{"compound": "InGaZnO4 in a low-density amorphous state at 5.53 g/cm³", "system": "In atom (neighbours O at 2.04, 2.06, 2.18, 2.29 and 2.56 Å; nearest metal Zn at 3.03 Å; 2.84 Å from the defect) at an O vacancy holding one H (charge 0; as H on metal; the missing O was bonded to 3 In and 1 Ga; nearest metals Ga at 1.9 Å, In at 2.3 Å, In at 2.5 Å, In at 2.8 Å and In at 2.9 Å)", "method": "r2SCAN", "remark": "a learned potential made the glass; this form is never the stable one in HSE06", "Ns↑ − Ns↓ in the atom's PAW sphere [electrons]": 0.002, "l = 1 projected spin population in the atom's PAW augmentation sphere [electrons]": 0.004, "d spin density integrated over the atom's PAW sphere [electrons]": 0.005}
{"compound": "SiF2(CH3)2 on the (0001) surface of ruthenium", "method": "optB88-vdW//rev-vdW-DF2", "remark": "the same calculation in rev-vdW-DF2 missed its lab check", "adsorption energy (negative values indicate binding) [eV]": -0.50, "E_f (vs. CH4(g), SiH4(g), HF(g), H2(g)) [eV]": -2.94}
{"compound": "the gas-phase reaction AgCl(PH3) → AgCl + PH3", "method": "ωB97M(2)//PBE0-D3(BJ)", "remark": "not checked against measurements", "bond dissociation enthalpy, ΔH_298 [kJ/mol]": 134.6}
{"compound": "β-Si3N4(0001) surface with 6.0 NH2 and 6.0 NH groups per nm²", "system": "N atom (in C6H18HfN3; bonded to 2 C and Hf; one of 2 alike) of the adsorbed product of the step N-Hf(NEtMe)3* + NH3 → N-Hf(NH2)(NEtMe)2* + HNEtMe (earlier: Hf(NEtMe)4 binds at N-H and loses NEtMe as HNEtMe), surface coverage 0.67 nm⁻²", "method": "r2SCAN ΔSCF on r2SCAN+rVV10 geometries", "remark": "not checked against measurements; the product may have lower forms", "N 1s core-level shift relative to N bonded to 2 C and one Hf in gas-phase Hf(NEtMe)4 [eV]": -1.68, "N 1s BE shift due to initial-state effects, relative to N coordinated by 2 C and Hf in gas-phase TEMAH [eV]": -0.95, "final-state term ΔE_final of the N 1s binding-energy shift from N with 2 C and one Hf as nearest neighbours in Hf(NEtMe)4 vapour [eV]": -0.73}
{"compound": "Si(001)-(2×1) surface terminated with hydrogen except at the reaction site", "system": "band of the umbrella of SiH3 bonded to Ge (one mode per cell) at the reacting site after the step SiH3Cl(g) → SiH3* + Cl* (at the two atoms of one dimer (bare Ge and bare Ge)), 2.4 nm² per periodic cell", "method": "r2SCAN+rVV10", "remark": "the product may have lower forms", "harmonic vibrational wavenumber ν̃ [cm-1]": 849, "harmonic frequency ω of the deuterated analog (D for H) [cm-1]": 629}
{"compound": "SiO2/Si(001)", "system": "Si atom (bonded to 3 O at 1.63 to 1.66 Å and 1 Si at 2.42 Å; 1.4 Å from the defect's centre; 2.5 Å into the amorphous SiO2 from the interface) at an O vacancy (charge 0; 3.1 Å into the amorphous SiO2 from the interface) in a stack", "method": "r2SCAN ΔSCF on HSE06 geometries", "remark": "atoms' shifts narrowly missed their lab check; one small model of the interface; the frozen core made Si's shifts 12% too large in test molecules; includes this model's interface dipole", "ΔEB(Si 2p) referenced to the mean EB inside the Si without the defect [eV]": 3.48}
{"compound": "LaPd2Si2", "space_group": "No. 139", "system": "DFT-r2SCAN optimised crystal structure", "method": "r2SCAN + Boltzmann transport with a constant mean free path", "remark": "this method missed its lab check; the bands' parts of the mean Hall coefficient nearly cancel, so unequal scattering could change even its sign", "295 K ordinary Hall coeff. (low field, B along a, − for electrons, + for holes) [×10⁻¹⁰ m³/C]": 1.62, "ordinary Hall resistivity per unit field ρH/B at 295 K for weak B along c (negative for electron-like conduction) [×10⁻¹⁰ m³/C]": -1.48, "ordinary Hall effect (OHE) coefficient averaged over orientations at 295 K (weak field, negative for electrons) [×10⁻¹⁰ m³/C]": 0.584}
{"compound": "c-BAs", "system": "Cu replacing B, defect charge of -2", "method": "r2SCAN", "Cu-As bond length (4 nearest As atoms) [Å]": 2.21, "Cu–As bond-stretching stiffness for each of the 4 As atoms closest to Cu [eV/Å²]": 9.8}
{"compound": "unimolecular decomposition of the isolated, weakly bound AlCl3(OH2)⁻ complex to AlCl3⁻ and H2O", "method": "ωB97M-V//ωB97X-D3(BJ)", "remark": "not checked against measurements", "reaction energy for dissociation at 0 K [eV]": 0.71}
{"compound": "gaseous InH2(OEt)⁻", "system": "doublet, anion of: ethoxodihydridoindium", "method": "ωB97X-D3(BJ)", "stockholder (Hirshfeld) charge on In [e]": -0.03, "Hirshfeld atomic charge of each terminal H bound to the In centre [e]": -0.22, "Hirshfeld fragment charge of the ethoxido ligand [e]": -0.53, "integrated spin density on the In atom (Hirshfeld partitioning)": 0.78, "lowest Hirshfeld spin population among terminal H ligands on the In center": 0.07, "highest Hirshfeld spin population ρ_spin of an individual monatomic H ligand on the central In": 0.08}
{"compound": "clean TiN (100) facet", "system": "reaction MoCl5 → MoCl5* (between the inhibitors) at a full inhibitor layer of aniline (bound by aniline → C6H6N* + ½ H2; 4.5 per nm²), 10 Pa gas pressure, 1.78 nm² cell", "method": "transition-state theory on optB88-vdW//r2SCAN+rVV10", "remark": "not checked against measurements; from a constrained structure, not a true saddle; the top may be a constrained point on the way into the layer; with estimated vibrations", "common logarithm of the rate coefficient for the reverse process (per second) at 400 °C": 1.6}
{"compound": "a free-standing (011) film of 8 cation layers cut from polar orthorhombic (Pca21) HfO2", "system": "polar axis c, with 1 NH3 taken up on each face per 37 Å² cell", "method": "r2SCAN+rVV10", "remark": "not checked against measurements; includes the effect of the field from its faces' net charge; it may have no barrier to the lower form; rough, as the bare film leaves this phase; only metastable", "total-energy change on adsorption per NH3 added to the pristine slab (negative if stabilizing) [eV]": -0.675}